Relaxed structures from a DFT study of these cases:
- the Mo-O pair (Mo on Ru's site and interstitial O) in Ru (P63/mmc); 96-site supercell
- Mo on Ru's site in Ru (P63/mmc); 96-site supercell
- interstitial O in Ru (P63/mmc); 96-site supercell

They can include metastable forms, forms that only their symmetry keeps from distorting, and reference structures, such as a clean host or a free molecule. Many lattices were held, and may come from another functional. Learned potentials proposed many of the starting structures, and made any amorphous part.

A supercell with Mo in place of Ru and interstitial O (1 Mo, 1 O and 95 Ru atoms), relaxed in r2SCAN:
97
Lattice="10.8325 0 0 -5.4162 9.3812 0 0 0 12.8055" pbc="T T T"
O 1.361 0.778 0.426
Ru 5.417 1.555 1.072
Ru 8.107 1.56 1.063
Ru -1.36 3.926 1.063
Ru 1.371 3.929 1.071
Ru 4.055 3.916 1.072
Ru 6.772 3.908 1.066
Ru -2.701 6.257 1.072
Ru -0.003 6.251 1.068
Ru 2.706 6.255 1.067
Ru 5.407 6.257 1.072
Ru -1.355 8.6 1.076
Ru 1.355 8.603 1.068
Ru 4.053 8.575 1.071
Mo -0.153 1.652 1.213
Ru 2.872 1.66 1.197
Ru -4.064 8.41 1.197
Ru 1.37 0.773 3.248
Ru 4.089 0.771 3.241
Ru 6.771 0.783 3.21
Ru 9.445 0.762 3.235
Ru 5.424 3.131 3.21
Ru 8.124 3.127 3.208
Ru 0 3.165 3.235
Ru 2.711 3.157 3.239
Ru -1.355 5.471 3.21
Ru 1.353 5.473 3.215
Ru 4.06 5.474 3.208
Ru 6.771 5.464 3.21
Ru -2.685 7.8 3.241
Ru 0.002 7.817 3.213
Ru 2.707 7.819 3.215
Ru 5.392 7.801 3.239
Ru -0.005 1.567 5.336
Ru 5.422 1.569 5.344
Ru 8.115 1.573 5.344
Ru -1.367 3.912 5.344
Ru 4.069 3.915 5.342
Ru 6.77 3.909 5.345
Ru -2.71 6.246 5.344
Ru 5.415 6.245 5.342
Ru 0 6.256 5.34
Ru 2.705 6.256 5.34
Ru -1.349 8.596 5.345
Ru 1.353 8.599 5.34
Ru 2.717 1.573 5.351
Ru 1.359 3.917 5.355
Ru -4.066 8.587 5.351
Ru 4.058 8.591 5.355
Ru 1.35 0.784 7.464
Ru 4.076 0.777 7.462
Ru 6.766 0.781 7.471
Ru 9.462 0.779 7.458
Ru -0.006 3.142 7.458
Ru 2.709 3.144 7.461
Ru 5.416 3.13 7.48
Ru 8.119 3.13 7.48
Ru -1.356 5.477 7.471
Ru 1.352 5.481 7.471
Ru 4.06 5.474 7.472
Ru 6.768 5.471 7.48
Ru -2.698 7.808 7.462
Ru 0.001 7.817 7.471
Ru 2.7 7.816 7.471
Ru 5.402 7.808 7.461
Ru -0.065 1.601 9.529
Ru 2.767 1.601 9.525
Ru -4.065 8.53 9.525
Ru 5.413 1.564 9.603
Ru 8.118 1.568 9.594
Ru -1.361 3.912 9.594
Ru 1.353 3.919 9.589
Ru 4.058 3.912 9.603
Ru 6.767 3.911 9.617
Ru -2.71 6.257 9.603
Ru 0 6.257 9.61
Ru 2.704 6.257 9.611
Ru 5.412 6.256 9.603
Ru -1.35 8.597 9.597
Ru 1.351 8.598 9.61
Ru 4.053 8.595 9.589
Ru 1.351 0.784 11.36
Ru 4.063 0.788 11.716
Ru 6.767 0.786 11.735
Ru 9.46 0.782 11.711
Ru -0.01 3.142 11.711
Ru 2.714 3.129 11.717
Ru 5.409 3.125 11.743
Ru 8.132 3.123 11.742
Ru -1.359 5.473 11.735
Ru 1.35 5.467 11.74
Ru 4.063 5.472 11.74
Ru 6.768 5.479 11.743
Ru -2.713 7.814 11.716
Ru -0.006 7.821 11.744
Ru 2.711 7.823 11.74
Ru 5.417 7.811 11.717

A supercell with Mo in place of Ru and interstitial O (1 Mo, 1 O and 95 Ru atoms), relaxed in r2SCAN:
97
Lattice="10.8325 0 0 -5.4162 9.3812 0 0 0 12.8055" pbc="T T T"
Ru 2.737 1.569 1.088
Ru 5.416 1.559 1.069
Ru 8.095 1.569 1.088
Ru -1.373 3.931 1.088
Ru 1.373 3.931 1.088
Ru 4.055 3.905 1.067
Ru 6.778 3.905 1.067
Ru 0 6.245 1.071
Ru -2.704 6.257 1.069
Ru 2.704 6.257 1.069
Ru 5.416 6.263 1.067
Ru -4.052 8.571 1.088
Ru -1.362 8.604 1.071
Ru 1.362 8.604 1.071
Ru 4.052 8.571 1.088
Mo 0 1.564 1.448
Ru 4.066 0.784 3.212
Ru 6.766 0.784 3.212
Ru 2.715 3.131 3.216
Ru 5.416 3.129 3.199
Ru 8.118 3.131 3.216
Ru -1.358 5.475 3.212
Ru 1.358 5.475 3.212
Ru 4.064 5.472 3.199
Ru 6.769 5.472 3.199
Ru -2.708 7.813 3.212
Ru 0 7.818 3.197
Ru 2.708 7.813 3.212
Ru 5.416 7.81 3.216
Ru 1.417 0.746 3.274
Ru 9.416 0.746 3.274
Ru 0 3.199 3.274
Ru 0 1.564 5.349
Ru 5.416 1.566 5.341
Ru 4.066 3.911 5.339
Ru 6.767 3.911 5.339
Ru -2.71 6.253 5.341
Ru 0 6.258 5.333
Ru 2.71 6.253 5.341
Ru 5.416 6.25 5.339
Ru -1.351 8.598 5.333
Ru 1.351 8.598 5.333
Ru 2.722 1.574 5.356
Ru 8.111 1.574 5.356
Ru -1.37 3.915 5.356
Ru 1.37 3.915 5.356
Ru -4.065 8.582 5.356
Ru 4.065 8.582 5.356
Ru 1.359 0.779 7.474
Ru 4.071 0.778 7.469
Ru 6.762 0.778 7.469
Ru 9.473 0.779 7.474
Ru 0 3.133 7.474
Ru 2.715 3.131 7.47
Ru 5.416 3.128 7.472
Ru 8.117 3.131 7.47
Ru -1.355 5.482 7.469
Ru 1.355 5.482 7.469
Ru 4.063 5.472 7.472
Ru 6.769 5.472 7.472
Ru -2.7 7.812 7.469
Ru 0 7.818 7.466
Ru 2.7 7.812 7.469
Ru 5.416 7.809 7.47
Ru 0 1.564 9.578
Ru 2.737 1.574 9.57
Ru 5.416 1.564 9.602
Ru 8.095 1.574 9.57
Ru -1.378 3.929 9.57
Ru 1.378 3.929 9.57
Ru 4.064 3.91 9.601
Ru 6.768 3.91 9.601
Ru -2.708 6.254 9.602
Ru 0 6.264 9.597
Ru 2.708 6.254 9.602
Ru 5.416 6.252 9.601
Ru -4.057 8.569 9.57
Ru -1.346 8.595 9.597
Ru 1.346 8.595 9.597
Ru 4.057 8.569 9.57
Ru 1.524 0.684 11.623
Ru 9.309 0.684 11.623
Ru 0 3.323 11.623
Ru 4.067 0.788 11.737
Ru 6.765 0.788 11.737
Ru 2.711 3.129 11.732
Ru 5.416 3.125 11.742
Ru 8.121 3.129 11.732
Ru -1.362 5.474 11.737
Ru 1.362 5.474 11.737
Ru 4.06 5.474 11.742
Ru 6.773 5.474 11.742
Ru -2.711 7.81 11.737
Ru 0 7.818 11.746
Ru 2.711 7.81 11.737
Ru 5.416 7.814 11.732
O 0 1.564 12.361

A supercell with Mo in place of Ru and interstitial O (1 Mo, 1 O and 95 Ru atoms), relaxed in r2SCAN:
97
Lattice="10.8325 0 0 -5.4162 9.3812 0 0 0 12.8055" pbc="T T T"
Mo 0 1.564 1.099
Ru 2.746 1.58 1.1
Ru 5.416 1.561 1.073
Ru 8.086 1.58 1.1
Ru -1.387 3.934 1.1
Ru 1.387 3.934 1.1
Ru 4.062 3.909 1.077
Ru 6.771 3.909 1.077
Ru -2.706 6.255 1.073
Ru 0 6.26 1.077
Ru 2.706 6.255 1.073
Ru 5.416 6.255 1.077
Ru -4.057 8.558 1.1
Ru -1.349 8.596 1.077
Ru 1.349 8.596 1.077
Ru 4.057 8.558 1.1
Ru 1.367 0.774 3.209
Ru 4.069 0.778 3.21
Ru 6.764 0.778 3.21
Ru 9.465 0.774 3.209
Ru 0 3.142 3.209
Ru 2.712 3.129 3.211
Ru 5.416 3.127 3.202
Ru 8.121 3.129 3.211
Ru -1.354 5.48 3.21
Ru 1.354 5.48 3.21
Ru 4.062 5.472 3.202
Ru 6.77 5.472 3.202
Ru -2.701 7.814 3.21
Ru 0 7.818 3.212
Ru 2.701 7.814 3.21
Ru 5.416 7.814 3.211
Ru 0 1.564 5.319
Ru 2.723 1.572 5.331
Ru 5.416 1.565 5.338
Ru 8.11 1.572 5.331
Ru -1.369 3.917 5.331
Ru 1.369 3.917 5.331
Ru 4.067 3.912 5.334
Ru 6.766 3.912 5.334
Ru 5.416 6.249 5.334
Ru -2.71 6.253 5.338
Ru 0 6.257 5.346
Ru 2.71 6.253 5.338
Ru -4.062 8.583 5.331
Ru -1.351 8.598 5.346
Ru 1.351 8.598 5.346
Ru 4.062 8.583 5.331
Ru 1.409 0.75 7.395
Ru 9.424 0.75 7.395
Ru 0 3.19 7.395
Ru 4.065 0.782 7.469
Ru 6.768 0.782 7.469
Ru 2.716 3.132 7.459
Ru 5.416 3.13 7.475
Ru 8.117 3.132 7.459
Ru -1.356 5.474 7.469
Ru 1.356 5.474 7.469
Ru 4.065 5.471 7.475
Ru 6.768 5.471 7.475
Ru -2.707 7.815 7.469
Ru 0 7.818 7.481
Ru 2.707 7.815 7.469
Ru 5.416 7.809 7.459
Ru 0 1.564 9.244
Ru 2.716 1.563 9.576
Ru 5.416 1.561 9.603
Ru 8.116 1.563 9.576
Ru -1.358 3.916 9.576
Ru 1.358 3.916 9.576
Ru 4.058 3.907 9.607
Ru 6.774 3.907 9.607
Ru 0 6.249 9.606
Ru -2.706 6.255 9.603
Ru 2.706 6.255 9.603
Ru 5.416 6.259 9.607
Ru -4.058 8.593 9.576
Ru -1.358 8.602 9.606
Ru 1.358 8.602 9.606
Ru 4.058 8.593 9.576
O 0 1.564 11.127
Ru 4.069 0.789 11.739
Ru 6.764 0.789 11.739
Ru 2.712 3.129 11.744
Ru 5.416 3.123 11.738
Ru 8.12 3.129 11.744
Ru -1.364 5.474 11.739
Ru 1.364 5.474 11.739
Ru 4.059 5.474 11.738
Ru 6.773 5.474 11.738
Ru -2.711 7.808 11.739
Ru 0 7.818 11.737
Ru 2.711 7.808 11.739
Ru 5.416 7.813 11.744
Ru 1.528 0.682 11.856
Ru 9.305 0.682 11.856
Ru 0 3.327 11.856

A supercell with Mo in place of Ru and interstitial O (1 Mo, 1 O and 95 Ru atoms), relaxed in r2SCAN:
97
Lattice="10.8325 0 0 -5.4162 9.3812 0 0 0 12.8055" pbc="T T T"
Mo 0.01 1.553 1.095
Ru 2.723 1.571 1.065
Ru 5.421 1.563 1.064
Ru 8.105 1.567 1.089
Ru 1.363 3.903 1.088
Ru 4.06 3.906 1.065
Ru 6.767 3.901 1.09
Ru -2.703 6.261 1.09
Ru -0.005 6.259 1.091
Ru 2.702 6.251 1.065
Ru 5.421 6.254 1.064
Ru -4.056 8.592 1.065
Ru -1.356 8.595 1.065
Ru 1.354 8.603 1.066
Ru 4.061 8.591 1.065
Ru -1.366 3.921 1.443
Ru 1.358 0.778 3.204
Ru 4.061 0.781 3.196
Ru 6.773 0.78 3.207
Ru 9.47 0.767 3.219
Ru 2.704 3.129 3.202
Ru 5.414 3.128 3.202
Ru 1.36 5.475 3.215
Ru 4.061 5.475 3.195
Ru 6.764 5.476 3.21
Ru -2.712 7.818 3.207
Ru 0.002 7.819 3.203
Ru 2.709 7.816 3.2
Ru 5.414 7.819 3.197
Ru 0.054 3.107 3.287
Ru 8.066 3.092 3.28
Ru -1.352 5.544 3.289
Ru 0.002 1.55 5.341
Ru 2.712 1.568 5.336
Ru 5.414 1.563 5.329
Ru 4.062 3.91 5.334
Ru 6.755 3.913 5.346
Ru -2.722 6.264 5.35
Ru 0.011 6.265 5.349
Ru 2.712 6.255 5.338
Ru 5.413 6.255 5.336
Ru -4.067 8.595 5.341
Ru -1.354 8.601 5.329
Ru 1.354 8.598 5.336
Ru 4.065 8.59 5.344
Ru 8.118 1.554 5.355
Ru -1.361 3.909 5.353
Ru 1.372 3.913 5.354
Ru 1.36 0.776 7.463
Ru 4.064 0.78 7.462
Ru 6.76 0.774 7.464
Ru 9.479 0.774 7.462
Ru 0.006 3.123 7.468
Ru 2.717 3.124 7.465
Ru 5.408 3.123 7.464
Ru 8.118 3.122 7.467
Ru -1.354 5.482 7.468
Ru 1.362 5.48 7.461
Ru 4.063 5.473 7.468
Ru 6.764 5.475 7.462
Ru -2.707 7.824 7.465
Ru 0.001 7.826 7.465
Ru 2.707 7.815 7.469
Ru 5.416 7.817 7.469
Ru 0.006 1.531 9.573
Ru 8.119 1.537 9.562
Ru 2.717 1.563 9.589
Ru 5.409 1.559 9.595
Ru -1.359 3.91 9.564
Ru 1.388 3.922 9.56
Ru 4.063 3.909 9.601
Ru 6.742 3.92 9.57
Ru -2.732 6.27 9.568
Ru 0.025 6.274 9.57
Ru 2.711 6.255 9.594
Ru 5.416 6.253 9.596
Ru -4.064 8.596 9.595
Ru -1.353 8.608 9.596
Ru 1.354 8.6 9.6
Ru 4.066 8.593 9.59
Ru 0.163 3.045 11.601
Ru 7.964 3.032 11.609
Ru -1.352 5.658 11.609
Ru 1.357 0.776 11.731
Ru 4.063 0.781 11.737
Ru 6.779 0.776 11.733
Ru 9.474 0.772 11.729
Ru 2.709 3.134 11.736
Ru 5.413 3.134 11.736
Ru 1.358 5.474 11.73
Ru 4.062 5.471 11.74
Ru 6.768 5.474 11.735
Ru -2.715 7.816 11.734
Ru 0.01 7.818 11.736
Ru 2.707 7.819 11.737
Ru 5.42 7.821 11.74
O -1.357 3.907 12.372

A supercell with Mo in place of Ru and interstitial O (1 Mo, 1 O and 95 Ru atoms), relaxed in r2SCAN:
97
Lattice="10.8325 0 0 -5.4162 9.3812 0 0 0 12.8055" pbc="T T T"
O -1.327 2.33 0.203
Mo 0.174 1.463 1.128
Ru 7.957 1.465 1.123
Ru 2.725 1.568 1.069
Ru 5.427 1.552 1.072
Ru 1.393 3.932 1.084
Ru 4.064 3.902 1.064
Ru 6.747 3.922 1.085
Ru -1.353 4.103 1.123
Ru -2.693 6.25 1.072
Ru -0.006 6.253 1.072
Ru 2.703 6.257 1.063
Ru 5.423 6.256 1.064
Ru -4.057 8.583 1.069
Ru -1.355 8.6 1.071
Ru 1.352 8.606 1.072
Ru 4.062 8.554 1.084
Ru 1.38 0.767 3.24
Ru 4.063 0.782 3.214
Ru 6.758 0.772 3.236
Ru 9.471 0.772 3.216
Ru 0.005 3.138 3.216
Ru 2.71 3.129 3.209
Ru 5.414 3.127 3.209
Ru 8.123 3.128 3.213
Ru -1.351 5.488 3.236
Ru 1.361 5.475 3.213
Ru 4.063 5.472 3.193
Ru 6.769 5.474 3.209
Ru -2.708 7.817 3.214
Ru -0.001 7.818 3.209
Ru 2.709 7.811 3.213
Ru 5.416 7.815 3.209
Ru 0.001 1.563 5.328
Ru 5.413 1.564 5.342
Ru 8.121 1.567 5.343
Ru -1.359 3.91 5.343
Ru 1.363 3.909 5.338
Ru 4.063 3.913 5.337
Ru 6.769 3.91 5.33
Ru -2.71 6.257 5.342
Ru 0.003 6.259 5.342
Ru 2.715 6.25 5.339
Ru 5.413 6.251 5.337
Ru -1.352 8.599 5.339
Ru 1.351 8.594 5.342
Ru 4.066 8.592 5.338
Ru 2.716 1.57 5.351
Ru -4.064 8.589 5.351
Ru 1.355 0.781 7.468
Ru 4.067 0.776 7.472
Ru 6.766 0.778 7.469
Ru 9.481 0.781 7.467
Ru 0.002 3.126 7.467
Ru 2.712 3.129 7.47
Ru 5.416 3.129 7.47
Ru 8.124 3.127 7.463
Ru -1.353 5.478 7.469
Ru 1.36 5.475 7.47
Ru 4.064 5.471 7.471
Ru 6.769 5.472 7.47
Ru -2.7 7.817 7.472
Ru -0.003 7.819 7.47
Ru 2.709 7.811 7.47
Ru 5.417 7.813 7.47
Ru 0.007 1.56 9.595
Ru 2.715 1.564 9.592
Ru 5.413 1.561 9.597
Ru 8.114 1.564 9.586
Ru -1.359 3.917 9.586
Ru 1.369 3.914 9.584
Ru 4.065 3.908 9.603
Ru 6.762 3.914 9.59
Ru -2.707 6.258 9.597
Ru 0.003 6.259 9.596
Ru 2.712 6.252 9.601
Ru 5.418 6.252 9.603
Ru -4.059 8.593 9.592
Ru -1.352 8.598 9.611
Ru 1.352 8.594 9.596
Ru 4.066 8.584 9.584
Ru 9.467 0.666 11.674
Ru 1.384 0.764 11.706
Ru 4.064 0.784 11.736
Ru 6.744 0.762 11.706
Ru 2.703 3.13 11.735
Ru 5.428 3.128 11.735
Ru 0.095 3.195 11.674
Ru 8.036 3.178 11.67
Ru -1.35 5.505 11.706
Ru 1.356 5.46 11.731
Ru 4.065 5.471 11.737
Ru 6.775 5.462 11.735
Ru -2.709 7.815 11.736
Ru 0.006 7.814 11.739
Ru 2.72 7.823 11.731
Ru 5.411 7.821 11.735
